We ran optB86b-vdW on Sr2As (R-3m) and found that its atomic volume is 43.0 Å3/atom.
When Rb3Ca2VMo2O12 (C2/c) is calculated with DFT (r2SCAN), the atomic volume is 18.7 Å3/atom.